DFT results

InP (indium phosphide) [P42/mnm, no. 136], (0 0 1) surface, slab thickness = 14.6 Å by r2SCAN+D3(BJ) → conduction band minimum below the vacuum level 4.19 eV [measured: InP (zincblende, F-43m): electron affinity 4.35 eV (300 K)]
K2CdSiTe4, (100) film, about 13 Å thick (on the ordered crystal's own axes), with S for the outermost Te by DFT-PBEsol → conduction band minimum below the vacuum level 3.53 eV
HfSnGe2O8 (0 1 0) surface [Cmmm, no. 65], slab thickness = 9.9 Å by HISS+SOC → conduction band minimum below the vacuum level 4.73 eV
Si2GeSn [P2/m], (100) surface, 20.0 Å film, hydrogen-capped by DFT-HSE06 → conduction band minimum below the vacuum level 3.78 eV
ZnAlNO (1 0 0) surface [Pca21, no. 29], slab thickness = 11.0 Å by DFT-HSE06 → conduction band minimum below the vacuum level 3.17 eV
HgZn4STe4 [R3m], (11-20) surface, 8.5 Å film by HISS+SOC → conduction band minimum below the vacuum level 3.46 eV
SnGe [P63/mmc], (0001) surface, 7.1 Å film, hydrogen-capped by DFT-HSE06 → conduction band minimum below the vacuum level 4.20 eV
ordered In0.25Ga0.25Al0.5P (1 0 0) surface [I-42m, no. 121], slab thickness = 13.9 Å by mTASK → conduction band minimum below the vacuum level 3.48 eV